DFT results

[BEEF-vdW, on RPBE's structures] MgPd2Ga(110) slab (P4/mmm, tetragonal): adsorption energy ΔE_H calculated with the BEEF-vdW functional = -0.26 eV, CO adsorption energy (BEEF-vdW) = -0.78 eV, BEEF-vdW adsorption energy difference E_ads(H) − E_ads(CO) = 0.52 eV
[BEEF-vdW, on RPBE's structures] Cu5Si (pentacopper silicide) (P-62m, hexagonal), (0001) facet: adsorption energy ΔE_H calculated with the BEEF-vdW functional = -0.17 eV, adsorption energy ΔE_O calculated with the BEEF-vdW functional = 0.06 eV, BEEF-vdW adsorption energy difference (H minus O) = -0.23 eV